{"formula": "Hf4CrN3", "sg": "P6_3/mmc, #194", "case": "C_N defect (site 2 of 2), 5.56% C doping", "xc": "PBEsol", "a [Å]": 3.156, "lattice parameter c [Å]": 24.36, "average distance from the impurity site to the 6 nearest atoms [Å]": 2.244, "relative change in volume per atom [%]": 0.215}
{"formula": "LaScNiP2", "sg": "P63mc", "xc": "r2SCAN", "a [Å]": 4.024, "lattice parameter c [Å]": 13.57}
{"formula": "AlSBr", "sg": "C2/m, #12", "xc": "r2SCAN+D3(BJ)", "a [Å]": 14.02, "cell length b [Å]": 3.695, "lattice parameter c [Å]": 6.677}
{"formula": "TiVMoCo", "sg": "P4mm, #99", "xc": "r2SCAN", "a [Å]": 3.028, "lattice parameter c [Å]": 5.974}